Task: estimate the r²SCAN result for Sb incorporated on the Cu sublattice in SrCuO$_{2}$ (Cmcm, #63) (1 in 8).
Answer: density of states within about 0.4 eV of the Fermi level 0.224 states/eV per atom